DFT results

formula & symmetry & system & method & theoretical bandgap energy [eV] \\
\hline
Ge1 S2 Se6 Sn3 & #156 & under uniaxial strain of -2.4% in the [1-100] direction & HSE12 & 0.59 \\
Ba2 Ge1 Ni1 & #160 & keeping the Ba$_{2}$PdGe lattice & HSE12 & 0.00 \\